First-principles data

LuOI (P4/nmm) by r²SCAN+rVV10 -> elastic tensor component C11 150 GPa, elastic tensor component C12 32.1 GPa, elastic tensor component C13 12.1 GPa, elastic tensor component C33 34.7 GPa, elastic tensor component C44 12.3 GPa, elastic tensor component C66 47.4 GPa
SrV₂SbO₈ (C2/m) by r²SCAN+U -> width of the energy range where the principal components of Re ε differ in sign 0.49 eV, mean ε2 over 800–2500 nm (interband only, no Drude term) 2.7
KYb(NH2)4 (C2/c) by r²SCAN -> μ0M 0.078 T
SrBiVO5 (P-1) by r²SCAN -> elastic tensor component C45 18.8 GPa, elastic tensor component C46 4.5 GPa, elastic tensor component C56 6.9 GPa
LuTe₃ (Cmcm) by r²SCAN+rVV10 -> N(EF) 0.20 per eV per atom
Sc₃RhGa₃Sn₂ (P6̄2m) by r²SCAN -> minimum rhodium–gallium bond distance d_min 2.61 Å, minimum scandium–rhodium bond distance d_min 2.71 Å, minimum gallium–tin bond distance d_min 2.77 Å
RuB (I4₁md) by r²SCAN (remark: metallic, and in good metals electrons carry most of the heat) -> electronic thermal conductivity LσT at room temperature (Wiedemann–Franz) 25 W m⁻¹ K⁻¹, B/G ratio 2.16, speed of longitudinal sound waves 7.50 km/s, shear-wave speed cs 4.01 km/s, average acoustic velocity 4.48 km/s, Debye temperature (ΘD) 616 K, minimum lattice thermal conductivity κ_min 1.8 W m⁻¹ K⁻¹
ScSi4B18C (C2/m) by r²SCAN -> E_above_hull 0.0 meV atom⁻¹, energy of cohesion 6.11 eV/atom, theoretical density 2.63 g/cm3
C₁₅H₁₀AgN₅O₄ (P2₁) by HSE -> calculated band-gap energy 3.3 eV
Mg₃Au₈ (C2/m) by r²SCAN -> ΔEf -0.4 eV/atom
CsICl₄ (C2/c) by r²SCAN+rVV10 -> Cs 5p PDOS per atom integrated over occupied states 6.0, occupied Cs 5p band centre relative to the VBM -6.35 eV, I 5p PDOS per atom integrated over occupied states 4.0, Cl 3p PDOS per atom integrated over occupied states 5.4, occupied Cl 3p band centre relative to the VBM -1.77 eV
Zr₆GeAs₃P₂ (C2/m) by r²SCAN -> minimum zirconium–phosphorus bond distance d_min 2.60 Å, minimum zirconium–germanium bond distance d_min 2.70 Å, minimum zirconium–arsenic bond distance d_min 2.71 Å
K2LiAsBr6 (R-3) by r²SCAN+rVV10 shifted to the HSE06 gap -> static refractive index n(0) 2.11, ε∞ 4.44, refractive index at 589 nm 2.24, static electronic birefringence 0.001, optical birefringence at 589 nm 0.013, V-number 10
Y₃AuSe₂ (Immm) by r²SCAN+rVV10 -> ⟨V_Bader⟩(Y) 15.8 Å3, ⟨V_Bader⟩(Au) 36.4 Å3, ⟨V_Bader⟩(Se) 31.6 Å3
MoCr (Pm-3m) by r²SCAN -> optical dielectric constant (real part, 633 nm) 4.8, ε2 at 633 nm 36
Ag₅F₂ (C2/m) by r²SCAN -> ⟨V_Bader⟩(Ag) 17.2 Å3, ⟨V_Bader⟩(F) 11.8 Å3